formula & system & functional & remark & result \\
\hline
H-covered diamond(111) & neutral N atom on C's site, A_cell = 0.88 nm² & rev-vdW-DF2//r2SCAN+rVV10 & r2SCAN+rVV10 missed its lab check; a carrier lies partly on the slab's underside; a state is metallic, and so sensitive to the k-mesh; may include the trapping of the dopant's carrier & segregation energy from the eighth atomic layer to the top atomic layer (negative if favourable) -0.51 eV; segregation energy from the eighth atomic layer to the fourth atomic layer (negative if favourable) -0.05 eV; segregation energy from the eighth atomic layer to the top atomic layer, with that site's H gone to the gas as ½ H2 (negative if favourable) -2.76 eV \\
H-covered Ge(111) & neutral S atom on Ge's site, 1.25 nm² cell & r2SCAN+rVV10 & this method missed its lab check; includes a rearrangement of the surface; the dopant has lost some of that site's bonds & segregation energy from the eighth atomic layer to the top atomic layer (negative if favourable) -0.68 eV \\
adsorbate-free c(4×4)β GaAs(001) & neutral O atom on As's site, in-plane supercell area 1.28 nm² & r2SCAN+rVV10 & this method missed its lab check; includes a rearrangement of the surface; the dopant has lost some of that site's bonds & segregation energy from the eighth atomic layer to the top atomic layer (negative if favourable) 0.14 eV; segregation energy from the eighth atomic layer to the second atomic layer (a fourfold site next to two anions) (negative if favourable) -0.65 eV; segregation energy from the eighth atomic layer to the second atomic layer (a threefold site next to one anion) (negative if favourable) -1.15 eV; segregation energy from the eighth atomic layer to the sixth atomic layer (negative if favourable) -0.08 eV \\